[rVV10] Al4Te2SeS [R3m]: bulk modulus K = 30 GPa
[HSE06+D3(BJ)] C4H5N3O5 [P-1], P = 1 GPa: m_e* = 4.17 m_0